DFT results

Within DFT (r2SCAN), CdSnSiGeO₇ (P1) is found to have an enthalpy of mixing ΔH_mix from the C2 end members CdSnGe₂O₇ and CdSnSi₂O₇ of 2.014 meV per atom.